## monoclinic ZrO2 (P21/c), Hg on Zr's site, net spin 1 μB at charge +1 and 0 μB at charge 0, in a metastable form at charge +1
HSE06 results
(+/0) CTL above the VBM: 0.94 eV
(+/0) CTL below the CBM: 4.35 eV